| Crystal | Symmetry | Theory | net magnetization [μ_B/atom] |
|---|---|---|---|
| CuPdPt2O7 | P-1 | r2SCAN+U | 0.00 |
| ordered BaZr0.75Ti0.25O3 | I4mm, no. 107 | hybrid DFT (HSE06) | 0.00 |
| W7Nb | P4/mmm, no. 123 | DFT (r2SCAN) | 0.00 |
| Na3Ge | P42/mnm, no. 136 | DFT (r2SCAN) | 0.00 |
| AuScTe | P4/nmm | DFT (r2SCAN) | 0.00 |
| Cr3Fe2Bi3Pb4O16 | Cm, no. 8 | r2SCAN+U | 0.00 |
| BeMg3S4 | P-43m, no. 215 | HSEsol | 0.00 |
| Mo2Nb2C3 | C2/m, no. 12 | DFT (r2SCAN) | 0.00 |